First-principles data

reaction of HF2⁻ with the SiGe oxide model cluster SiF3-OGe(OH)3 in water that breaks the Si–O bond, 3 further explicit waters, etchant at 1 mol/L, associative path / LC-ωPBE-D3(BJ)/SMD//B3LYP-D4 (remark: this method missed its lab check; no saddle was found, so a constrained structure stands in for it) / Gibbs free energy of the first transition state (Si-F bond formation) relative to the separated reactants at 25 °C 19.4 kJ/mol
InGaZnO4 (amorphous, quench rate = 270 K/ps), O atom (neighbours In at 2.05 Å (which has 5 O), In at 2.05 Å (5 O), In at 2.10 Å (6 O)), defect-free, quenched sample 1, 1 eV broadening, energy scale calibrated to ZnO's measured peak / r2SCAN with a full core hole (remark: such values missed their lab check; a learned potential made the glass) / O K-edge XANES onset energy at σ = 0.25 Mb 531.27 eV / intensity-weighted mean energy of the O K-edge absorption (528–548 eV) 538.56 eV / location of the 1st of 4 maxima in the O K-edge absorption cross-section 532.6 eV / position of the 2nd of 4 oxygen K-edge absorption peaks 535.8 eV / photon energy at the 3rd of 4 O K-edge absorption maxima 539.9 eV / O K-edge XAS peak position (4th of 4 peaks) 544.2 eV
bond-breaking step CH3CH2OH* → CH3CH2O* + H* on chlorine-precovered rhodium (111), 6.0 Cl nm⁻², 1.01 nm² cell / harmonic transition-state theory on r2SCAN+rVV10//rev-vdW-DF2 (remark: the same calculation in rev-vdW-DF2 missed its lab check on clean surfaces' barriers; any barrier to entering the layer is left out; the slab's lower magnetic state isn't used) / log10 of the reactive sticking coefficient at 300 °C, neglecting site blocking by the layer -3.6
gaseous Ta(SiH3)F4⁺, doublet, rearranged, cation of: tetrafluoro(silyl)tantalum / ωB97X-D3(BJ) / internuclear separation R(Ta–Si) 3.842 Å / shortest Ta–F distance 1.819 Å
Zr(NEtMe)4 adsorbed on bare AlN(10-10), coverage 0.59 per nm², intact / r2SCAN+rVV10 (remark: partly dissociated, with a bond stretched by over 18%) / total Bader charge summed over the adsorbate atoms, net of nuclear charge -0.58 e / vacuum level shift ΔE_vac due to adsorption -1.12 eV
gas-phase dissociative ionization e⁻ + SnHEt → SnH⁺ + C2H5 + 2 e⁻ / CCSD(T)//ωB97X-D3(BJ) (remark: not checked against measurements) / thermochemical reaction threshold ΔE(0 K) 9.44 eV
thermal ALD of NiAl on Al/Ni-terminated NiAl(110) from Ni(EtCp)2, then AlH(CH3)2, doses: 10 Pa for 2 s then 100 Pa for 10 s, with 5 s purges / a mean-field microkinetic model on optB88-vdW//rev-vdW-DF2 (worse than guessing on published processes) (remark: this model missed its lab check; growth from the precursor alone may be false; the model has no sink for the precursor's carbon, so any that stays limits growth; saturation is unsure, as dense layers rebuild the surface; no growth of NiAl, with solid C favoured; that may be false, as this functional puts deposition too far uphill; not yet steady) / net Al gain per ALD cycle at a substrate temperature of 200 °C 0.016 atoms/nm² / net Ni gain per ALD cycle at a substrate temperature of 200 °C 0.011 atoms/nm²
bond-breaking step SiH4* → SiH3* + H* on oxygen-precovered ruthenium (0001), 7.9 O nm⁻², 1.02 nm² cell / harmonic transition-state theory on RPBE//rev-vdW-DF2 (remark: it may split as it lands) / log10(k1/s⁻¹), forward step, T = 200 °C 13.0 / log10(k1/s⁻¹), forward step, T = 300 °C 13.0 / log10(k1/s⁻¹), forward step, T = 400 °C 13.0
product complex of the gas-phase reaction CH3CH2SH + Si(OH)3(Si(OH)3) → SiH(OH)3 + Si(OH)3(SCH2CH3), singlet; second reactant: a molecular model of an oxygen vacancy, which is an Si-Si bond; surface modeled: silica / ωB97M-V//ωB97X-D3(BJ) (remark: not checked against measurements) / H − H(separated reactants) at 298 K -127.7 kJ/mol
a 6-atom Bi cluster on bare tetragonal W2N(001), of the β-Mo2N type, unreacted with the surface / RPBE (remark: the same calculation in r2SCAN+rVV10 missed its lab check; a larger cell may hold a lower, longer shape; the surface is metastable, as it has a lower form) / energy of the heaped or upright form less the flat-lying form 1.93 eV
the gas-phase reaction CF3CHO → CF3CO + H / a collision-limit estimate on r2SCAN-D4//PBE0-D3(BJ) with Lindemann falloff (remark: not checked against measurements) / upper-limit log10 k (k in s⁻¹) at 300 °C with 100 Pa of N2 as bath gas -16.7
SiH2Cl2 on (010)-oriented ScSi with a mixed Sc/Si terminating layer (crystal axes chosen so that c < a < b) / optB88-vdW//rev-vdW-DF2 (remark: the same calculation in rev-vdW-DF2 missed its lab check on binding energies; some starts fell apart, so it may be short-lived) / harmonic free energy of adsorption at 10 Pa and 200 °C -1.29 eV / harmonic free energy of adsorption at 10 Pa and 300 °C -1.06 eV / harmonic free energy of adsorption at 10 Pa and 400 °C -0.82 eV
reaction CrO2(NH2)2(g) + e⁻ → CrO2(NH2)⁻(g) + NH2⁺(g) + e⁻ / CCSD(T)//ωB97X-D3(BJ) (remark: not checked against measurements; some of this molecule's thresholds have a large triples correction; a structure keeps a stray imaginary mode) / thermochemical reaction threshold ΔE(0 K) 12.11 eV
the reaction Rh(CH2CHCH2)(CO)2* + H* → Rh(CO)2* + CH3CHCH2* on Si-terminated MnP-type RhSi(011) (axes b < a < c) / harmonic transition-state theory on rev-vdW-DF2 (remark: this method missed its lab check on barriers; only an estimate, as no saddle converged) / log10 of the forward rate constant in s⁻¹ at 200 °C, per site at unit coverages 9.5 / log10 of the forward rate constant in s⁻¹ at 300 °C, per site at unit coverages 10.2 / log10 of the forward rate constant in s⁻¹ at 400 °C, per site at unit coverages 10.7 / log10(k_rev/s⁻¹) at 300 °C, per site at unit coverages 5.5
one Ga atom on free-standing monolayer 1T-SnS2 with two S vacancies, one in each face and as close as they can be / r2SCAN+rVV10 (remark: this method missed its lab check; may not be converged) / energy at the penetration transition state, referenced to the free atom -1.70 eV / transition-state energy for passing through the sheet, relative to bulk Ga 1.33 eV / energy of the penetration transition state referenced to the adatom on the pristine sheet 0.55 eV
O-covered Al(111) at a coverage of 29.0 O atoms/nm², starting from the clean surface, removal of one surface atom as Al(g), 0.83 nm² cell / RPBE//r2SCAN+rVV10 (remark: not checked against measurements; a rebuilt layer, which a real surface needn't reach; an upper bound) / lowest removal energy found among the sites, with any ligands supplied by the surface 3.17 eV
bare α-Al2O3(0001), surface O atom (bonded to 3 Al, and to Ti of the adsorbate; 0.1 Å below the adsorbate-free surface's top heavy atom; one of 3 alike) beside intact adsorbed Ti(OiPr)4, coverage 0.73 per nm² / HSE06 ΔSCF on r2SCAN+rVV10 geometries (remark: its lab check passed, but had no case like this) / O 1s BE (vs. E_vac of the adsorbate-free surface, one-point calibration to experiment) 535.64 eV / O 1s binding energy shift relative to the substrate peak 0.40 eV
gas-phase dissociative electron attachment e⁻ + AsCl2(NHtBu) → AsCl2⁻ + NHtBu / PBE0-D3(BJ)//ωB97X-D3(BJ) (remark: not checked against measurements; a ground state's spin is unsure) / thermochemical reaction threshold ΔE(0 K) 1.08 eV
gaseous NbOF2, name: difluorooxoniobium / B2GP-PLYP-D3(BJ)//ωB97X-D3(BJ) (remark: not checked against measurements) / vertical ionization potential 9.04 eV / adiabatic ionization energy 8.74 eV / E(neutral) − E(anion) with both at the neutral equilibrium geometry 1.40 eV / adiabatic electron affinity (AEA) 1.54 eV / vertical photodetachment energy of the anion 1.58 eV
C dangling bond (backed by three C, a C on a Si site of the top layer) with added OH near the interface of SiO2 on the polar faces of 4H-SiC (model 4), 1.1 Å into the 4H-SiC from interface 1, the Si face, (0001), of 4H-SiC against SiO2 / HSE06 hybrid DFT (remark: one site in one model; shallow levels aren't counted; a lower structure may be missing) / charge state stable throughout the bandgap of 4H-SiC 0.00 e
amorphous In2O3, O atom (bonded to 4 In; 3.63 Å from the defect) at interstitial H (charge -1; as a hydroxyl; nearest metals In at 2.7 Å, In at 2.9 Å, In at 2.9 Å, In at 3.0 Å and In at 3.2 Å) / r2SCAN meta-GGA (remark: not checked against measurements; a learned potential made the glass; the structure isn't a minimum in HSE06; it may ionize in a larger cell; metals trap two of the electrons, and in HSE06 such forms are almost never as stable as charge +1; includes a lasting rearrangement of the glass; without the cell's charged background, about 0.2 eV higher per unit of positive charge; with the core hole its sign may differ) / ΔEB(O 1s, initial state) with respect to the pristine-film O average -0.03 eV / change in the atom's initial-state O 1s binding energy on introducing the defect -0.27 eV
amorphous In-Ga-Zn-O (In:Ga:Zn = 1:2:1), O atom (bonded to 3 Ga; 3.98 Å from the defect) at an O vacancy holding two H (charge +2; as one H on metal and a hydroxyl; the missing O was bonded to 1 Ga and 3 Zn; nearest metals Zn at 1.8 Å, Zn at 1.9 Å, Zn at 2.1 Å, Ga at 2.4 Å and In at 3.4 Å) / LAK on r2SCAN geometries (remark: such values missed their lab check; a learned potential made the glass) / ¹⁷O NMR quadrupolar coupling parameter C_Q 5.30 MHz
monoclinic HfO2 (P21/c), B on Hf's site, net spin 1 μB at charge 0 and 0 μB at charge -1 / HSE06 hybrid DFT (remark: it has rearranged away from the named sites) / configuration coordinate displacement ΔQ for the 0/-1 transition 3.20 amu^½ Å / maximum ionic displacement between the 0 and -1 charge states 0.19 Å
CuAl (C2/m), Al on Cu's site, the 4i Cu site whose nearest neighbor is Al at 2.49 Å, cell with β = 125° / PBEsol + dilute-defect thermodynamics (remark: not checked against measurements) / low-temperature effective formation energy at exact stoichiometry 0.57 eV
Ge4Se3S (P-1), Al on Ge's site, an ordered alloy, on the 2i site with 1 S + 2 Se neighbours at a mean 2.53 Å / r2SCAN+rVV10 / number of unpaired spins in charge state +1 0.0 / number of unpaired spins in charge state 0 1 / number of unpaired spins in charge state -1 0.0 / m_loc(Al), q = 0, PAW-sphere projection 0.15 Bohr magnetons
CH2N adsorbed on Si-terminated IrSi(011) (axes b < a < c) / rev-vdW-DF2 / q_Bader(ads) -0.74 e / work function change upon adsorption at one adsorbate per 1.57 nm² -0.12 eV / highest-frequency harmonic mode of the adsorbate 2959 cm-1
hydroxylated m-ZrO2(-111) slab carrying 4.5 bridging OH per nm², reaction Hf(MeCp)2Me(OMe) → Hf(MeCp)2(OMe)* + Me* (Hf(MeCp)2Me(OMe) = methoxo(methyl)bis(methylcyclopentadienyl)hafnium), 1.33 nm² cell / HSE06-D3(BJ)//r2SCAN+rVV10 (remark: not checked against measurements) / reaction energy to the adsorbed products, relative to the separated reactants -1.77 eV
one N-for-Al substitution 2.3 Å deep in θ-CuAl2(001) with Al termination, N relaxes off the site / BEEF-vdW on rescaled rev-vdW-DF2 geometries (remark: the same calculation in rev-vdW-DF2 missed its lab check on pure metals; metastable, as a structure with a displaced host atom lies lower) / E_form(N_Al) with respect to NH3(g) − 3/2 H2(g) and solid Al 1.11 eV
two-atom system of uncharged Te and Re in free space, lowest electronic state found, relative to the separate atoms / scalar-relativistic ωB97M-V (remark: not checked against measurements) / pair potential V(r) at r = 0.4 Å 8436.4 eV / pair potential V(r) at r = 0.45 Å 5843.7 eV / pair potential V(r) at r = 0.5 Å 4183.5 eV / pair potential V(r) at r = 0.6 Å 2301.7 eV / pair potential V(r) at r = 0.7 Å 1321.2 eV / pair potential V(r) at r = 0.8 Å 782.1 eV
zinc-blende InP (F-43m), O on P's site next to a vacancy of In, charge -2, atom: O with 3 In at 2.17 Å, part of the defect / PBEsol ΔSCF on r2SCAN geometries (remark: such values missed their lab check; one k-point can split like atoms by about 0.3 eV) / O 1s core-level shift with respect to O_P in the +1 charge state -1.15 eV
HF* + O* -> OH* + F* step on the Mo(111) slab / rev-vdW-DF2 (remark: not checked against measurements) / reaction energy relative to isolated adsorbed species, without coadsorbate interactions -0.89 eV
gaseous CHFCl, name: chlorofluoromethyl radical / binary-encounter-Bethe (BEB) theory on Hartree-Fock orbitals with an ωB97M-V threshold (remark: not checked against measurements) / electron energy at the peak of the ionisation cross section 86 eV